Calculations on Li2Ga2S2TeSe [P1] with DFT (r2SCAN) yield a ΔH_mix relative to LiGaSTe (Cc) and LiGaSSe (Cc) of 5.240 meV/atom.